Tl2Te3O7 (P-1, #2), temperature: 300 by HSE06+D3 -> HSE06 BTE lattice thermal conductivity κ_L in the best-conducting direction at 300 K 1.09 W/mK, κ_L,avg (300 K, isotopically pure, BTE, HSE06) 0.81 W/mK, four-phonon scattering fraction for heat-carrying phonons at 300 K (BTE, HSE06) 16.8 %, mean free path above which phonons carry half of the heat at 300 K (Boltzmann transport, HSE06) 3.2 nm, HSE06 lattice thermal conductivity in the a direction at 300 K from the phonon BTE 1.06 W/mK, κ_L along b at 300 K (BTE, HSE06) 0.80 W/mK
yttrium zirconium oxide Y2ZrO5 (Pnma, #62) by r2SCAN, of the electrons alone, at long wavelengths -> linear birefringence 0.059, optical index n 2.162